Computed values

| crystal | space group | case | functional | remark | heat of formation [eV atom⁻¹] |
|---|---|---|---|---|---|
| AgPt2Ru3 | Cm | - | PET-OMAD-S (machine-learned potential) | - | 0.18 |
| AlBa2SiP | P2_1/m | - | r²SCAN | - | -0.76 |
| RhMgBa2O6 | Fm-3m | - | SevenNet-l3i5 (machine-learned potential) | not the ground state | -1.87 |
| BaOsF6 | R-3m | - | SevenNet-l3i5 (machine-learned potential) | - | -2.62 |
| TaOF2 | P4/mmm | - | RPA@r2SCAN | - | -2.78 |
| Pb6Mg4Se4TeS5 | Pm | - | r²SCAN | - | -0.93 |
| Bi2CdBa2 | Cmc2_1 | - | r²SCAN | - | -0.96 |
| AlGaBSb3 | Cc | P1 ordering, 71% unlike pairs | PBEsol | - | 0.11 |
| PdNi2InSb | P3m1 | - | BEEF-vdW | - | -0.23 |
| NiCoCr6Nb2Ta2 | P2/m | - | MACE-MPA-0 (machine-learned potential) | - | -0.11 |
| Mg4Pt3Cd | P4/mmm | - | PBEsol | - | -0.64 |
| Al5Cu2Ag2Ni | Cm | - | HSE06 | - | -0.22 |
| Co3NbGe2 | P4/mmm | - | WC | doubtful: it includes the strain energy of another functional's geometry | -0.18 |
| GaAlPd5Cd | I4mm | - | LDA | doubtful: it includes the strain energy of another functional's geometry | -0.61 |
| PbRb2Cl4 | C2/m | - | PBEsol | - | -1.64 |
| InHf2N | R-3m | - | PBEsol | - | -1.15 |